formula  system  functional  remark  minimum interatomic distance between Cl of the adsorbed molecule and Si of the substrate surface [Å]  minimum interatomic distance between Cl of the adsorbed molecule and H of the substrate surface [Å]  maximum relative elongation of the molecule's Mo–Cl bonds on adsorption [%]  total Bader charge of the adsorbed molecule [e]
β-Si3N4(0001) surface terminated with 6.0 Si-H and 6.0 NH groups per nm²  MoCl5 adsorbed, supercell area of 1.50 nm²  r2SCAN+rVV10  includes a rearrangement of the surface; the adsorbed molecule has a nearly broken bond  2.13  2.16  20  -1.65